Calculated properties

## tetragonal Pd4Au4Zn (I4/mmm)
DFT (r2SCAN) results
unscreened plasma frequency: 6.22 eV
rms Fermi velocity ⟨v_F²⟩^(1/2): 8.20 ×10⁵ m/s
resistivity–mean free path product (ρλ): 11.0 ×10⁻¹⁶ Ω m²
minimum plasma frequency: 5.84 eV
maximum plasma frequency: 6.40 eV
resistivity scaling figure of merit ρλ for the best axis: 10.6 ×10⁻¹⁶ Ω m²

## orthorhombic Sr2Au2Sn3 (Cmcm)
DFT (r2SCAN) results
mean imaginary part of the interband dielectric function from 800 to 2500 nm: 20

## Ag3SbS3 (P21/c)
r2SCAN+SOC results
r2SCAN Eg w/ SOC: 1.72 eV
experimental value: Ag3SbS3 (R3c): band gap = 1.9 eV (approximate)

## CsAlThTe4 (P21/m)
r2SCAN+rVV10 results
mean net atomic charge of Cs from Bader analysis: 0.80 e
mean net atomic charge of Al from Bader analysis: 2.01 e
mean net atomic charge of Th from Bader analysis: 2.06 e
mean net atomic charge of Te from Bader analysis: -1.22 e